DFT results

According to MS-PBEl, Fe₁₁Si₅ [Pm3̄m] has a net spin moment of 0.75 μB/atom.

According to PBEsol, NiCo₂Ta [I4̄m2] (+3% shear strain between [100] and [001]) has a net spin moment of 0.39 μB/atom.

According to r2SCAN, PbFeBa₂O₆ [Fm3̄m] (at 3 GPa) (remark: not the ground state) has a net spin moment of 0.40 μB/atom.

According to r2SCAN+rVV10, MnSe [P-3m1] (+2% biaxial strain in the (0001) plane) has a net spin moment of 0.00 μB/atom.

According to r2SCAN, Co₄Fe₂Si₃Ge [Pmm2] has a net spin moment of 0.62 μB/atom.

At the r2SCAN level, Nb2Ir3Co3 [P-6m2] (on the lattice of Mo2Ir3Co3) shows a net spin moment of 0.36 μB/atom.

According to PBEsol, NiAsO₂ [P1] (spins alternating (110) planes) has a net spin moment of 0.00 μB/atom.

At the vdW-DF2 level, IrLaBa₂O₆ [C2/m] (+1% biaxial strain in the (001) plane) shows a net spin moment of 0.20 μB/atom.

At the rSCAN level, CuNiCo [P3m1] (at 12 GPa) shows a net spin moment of 0.80 μB/atom.

According to rVV10, Zn₄Pt₅Mn [P4/mmm] has a net spin moment of 0.43 μB/atom.

At the HISS level, NiPdFePt [P2/m] shows a net spin moment of 1.21 μB/atom.

According to r2SCAN+rVV10, Co₄NbTa [P3̄m1] has a net spin moment of 1.20 μB/atom.

At the PBEsol level, PtNi₃CoGe [P3m1] shows a net spin moment of 0.27 μB/atom.

At the rVV10 level, C₆H₁₆CoN₁₀O₈ [P1̄] (+3.6% biaxial strain in the (001) plane) shows a net spin moment of 0.07 μB/atom.

At the MN15-L level, Ni₃Co₂ [I4/mmm] (on the lattice of Rh2Ni3) shows a net spin moment of 1.29 μB/atom.

At the r2SCAN level, NiInCaO₄ [P2₁2₁2₁] shows a net spin moment of 0.00 μB/atom.

At the PBEsol+SOC level, Fe₄VHf₃ [P4/mmm] shows a net spin moment of 0.12 μB/atom.

According to LDA, VNaS₂ [R3m] (-1% uniaxial strain along [11-20]) (remark: not the ground state) has a net spin moment of 0.50 μB/atom.

At the r2SCAN level, NbCr₃Cu₂S₈ [R3̄m] shows a net spin moment of 0.64 μB/atom.

At the HSE06 level, Co3CuAg4 [P3m1] shows a net spin moment of 0.77 μB/atom.

At the r2SCAN level, OsF₂I₂ [Cmmm] shows a net spin moment of 0.00 μB/atom.

According to PBEsol+U, Sr3HfMn2O9 [P-3m1] has a net spin moment of 0.00 μB/atom.

According to HSE06+D3(BJ), C₆H₈Cl₆Cu₂N₄ [P1̄] (-2.4% biaxial strain in the (001) plane, other dimensions held) (remark: not the ground state) has a net spin moment of 0.08 μB/atom.

According to r2SCAN, AlGa₄Fe [I4/mcm] (+1% uniaxial strain along [110]) has a net spin moment of 0.25 μB/atom.